First-principles data

When a free-standing 2D crystal of Ga5AlSe6 (isotropic in-plane strain of +1.5%) is calculated with DFT-PBE (remark: doubtful), the electron affinity is 4.09 eV.